Task: estimate the r²SCAN result for a neutral Zr vacancy in ZrIn2Ga (I4/mmm) (36-atom cell).
Answer: average outward displacement of the defect's nearest neighbors -0.061 Å and maximum change in position of a host atom 0.086 Å

Task: estimate the r²SCAN result for a neutral Ti vacancy (6-fold site) in AlN2Ti3 (No. 194) (48 atoms per supercell).
Answer: average outward displacement of the defect's nearest neighbors 0.072 Å and maximum change in position of a host atom 0.101 Å